At the DFT (PBEsol) level, palladosilicide (Pd2Si) (ε_[11-20] = -1.5%, uniaxial) shows a computed bandgap energy of 0.0 eV. Experimentally, unstrained Pd2Si (P-62m) has a band gap of 0 eV (a metal, no gap).
According to DFT (PBEsol), monoclinic Ni6AgCu in C2/m has a computed bandgap energy of 0.0 eV.
According to GFN1-xTB (tight binding), orthorhombic TiSe3 in Cmcm ((010) in-plane biaxial strain of -2.4%) has a computed bandgap energy of 0.0 eV.
At the GW (G₀W₀@r²SCAN) level, monoclinic Sn3Si3N8 in C2 shows a computed bandgap energy of 2.8 eV.